Simulation summary

Crystal	Symmetry	Case	Method	Remark	Result
cubic cobalt disilicide	Fm-3m	random substitution of silicon by boron, 18% of Si sites, equivalent to 12.1 per 100 total lattice sites	GGA-PBEsol	many defects may have changed form on relaxing	root mean square deviation (RMSD) of atomic positions from the lattice sites 0.34 Å; largest principal strain against the perfect crystal at equal volume (in any cell, uncertain by up to 2 points) 2.5 %
tetragonal copper dialuminide	I4/mcm	hydrogen atoms inserted at random interstitial positions, 11.9 defects per 100 lattice sites	GGA-PBEsol	-	root mean square deviation (RMSD) of atomic positions from the lattice sites 0.17 Å; largest principal strain against the perfect crystal at equal volume (in any cell, uncertain by up to 2 points) 2.2 %; mean number of aluminum neighbours around an interstitial 2
orthorhombic titanium disilicide	Fddd	random substitution of silicon by boron, 18% of Si sites, equivalent to 11.9 per 100 total lattice sites	GGA-PBEsol	-	root mean square deviation (RMSD) of atomic positions from the lattice sites 0.30 Å; largest principal strain against the perfect crystal at equal volume (in any cell, uncertain by up to 2 points) 0.8 %
tetragonal vanadium trialuminide	I4/mmm	random substitution of aluminum by vanadium, D022 structure, 6.2 per 100 lattice sites, or 8% of the Al sites, begun with parallel moments	GGA-PBEsol	-	root mean square deviation (RMSD) of atomic positions from the lattice sites 0.05 Å; largest principal strain against the perfect crystal at equal volume (in any cell, uncertain by up to 2 points) 0.7 %
cubic lithium aluminide	Fd-3m	random distribution of aluminum vacancies, 12% of Al sites, equivalent to 6.2 per 100 total lattice sites	GGA-PBEsol	many defects may have changed form on relaxing	root mean square deviation (RMSD) of atomic positions from the lattice sites 0.36 Å; largest principal strain against the perfect crystal at equal volume (in any cell, uncertain by up to 2 points) 0.7 %
cubic ruthenium monosilicide	Pm-3m	random substitution of silicon by ruthenium, 12% of Si sites, equivalent to 6.1 per 100 total lattice sites	GGA-PBEsol	-	root mean square deviation (RMSD) of atomic positions from the lattice sites 0.18 Å; largest principal strain against the perfect crystal at equal volume (in any cell, uncertain by up to 2 points) 2.5 %
cubic nickel monoaluminide	Pm-3m	nitrogen atoms inserted at random interstitial positions, 2.8 defects per 100 lattice sites	GGA-PBEsol	-	root mean square deviation (RMSD) of atomic positions from the lattice sites 0.12 Å; largest principal strain against the perfect crystal at equal volume (in any cell, uncertain by up to 2 points) 0.7 %; mean number of aluminum neighbours around an interstitial 4; mean number of nickel neighbours around an interstitial 2
tetragonal molybdenum disilicide	I4/mmm	random substitution of silicon by phosphorus, 18% of Si sites, equivalent to 12.2 per 100 total lattice sites	GGA-PBEsol	-	root mean square deviation (RMSD) of atomic positions from the lattice sites 0.03 Å; largest principal strain against the perfect crystal at equal volume (in any cell, uncertain by up to 2 points) 0.2 %
cubic scandium trialuminide	Pm-3m	oxygen atoms inserted at random interstitial positions, 12.0 defects per 100 lattice sites	GGA-PBEsol	-	root mean square deviation (RMSD) of atomic positions from the lattice sites 0.12 Å; largest principal strain against the perfect crystal at equal volume (in any cell, uncertain by up to 2 points) 0.4 %; mean number of aluminum neighbours around an interstitial 3; mean number of scandium neighbours around an interstitial 1
tetragonal dimolybdenum nitride	I4_1/amd	random substitution of molybdenum by aluminum, 5% of Mo sites, equivalent to 3.1 per 100 total lattice sites	GGA-PBEsol	the perfect host distorts too; even the perfect host changes shape in PBEsol, so it may not keep this structure	root mean square deviation (RMSD) of atomic positions from the lattice sites 0.08 Å; largest principal strain against the perfect crystal at equal volume (in any cell, uncertain by up to 2 points) 1.9 %
orthorhombic iridium monosilicide	Pnma	random distribution of iridium vacancies, 6% of Ir sites, equivalent to 3.0 per 100 total lattice sites	GGA-PBEsol	part may come from the host's own distortion	root mean square deviation (RMSD) of atomic positions from the lattice sites 0.12 Å; largest principal strain against the perfect crystal at equal volume (in any cell, uncertain by up to 2 points) 0.5 %
orthorhombic Al3Ni5	Cmmm	random substitution of nickel by aluminum, 10% of Ni sites, equivalent to 6.2 per 100 total lattice sites	GGA-PBEsol	-	root mean square deviation (RMSD) of atomic positions from the lattice sites 0.12 Å; largest principal strain against the perfect crystal at equal volume (in any cell, uncertain by up to 2 points) 1.4 %
hexagonal palladium silicide	P-62m	random distribution of palladium vacancies, 5% of Pd sites, equivalent to 3.2 per 100 total lattice sites	GGA-PBEsol	part may come from the host's own distortion	root mean square deviation (RMSD) of atomic positions from the lattice sites 0.09 Å; largest principal strain against the perfect crystal at equal volume (in any cell, uncertain by up to 2 points) 2.8 %
Ni2Al3	P-3m1	randomly placed Ni vacancies, 3.0 per 100 lattice sites, or 8% of the Ni sites	GGA-PBEsol	-	root mean square deviation (RMSD) of atomic positions from the lattice sites 0.04 Å; largest principal strain against the perfect crystal at equal volume (in any cell, uncertain by up to 2 points) 0.2 %
cubic AlMo3	Pm-3n	random substitution of aluminum by molybdenum, 12% of Al sites, equivalent to 3.1 per 100 total lattice sites	GGA-PBEsol	-	root mean square deviation (RMSD) of atomic positions from the lattice sites 0.01 Å; largest principal strain against the perfect crystal at equal volume (in any cell, uncertain by up to 2 points) 0.1 %
hexagonal titanium	P6_3/mmc	carbon atoms inserted at random interstitial positions, 12.0 defects per 100 lattice sites	GGA-PBEsol	-	root mean square deviation (RMSD) of atomic positions from the lattice sites 0.06 Å; largest principal strain against the perfect crystal at equal volume (in any cell, uncertain by up to 2 points) 0.8 %; mean number of titanium neighbours around an interstitial 6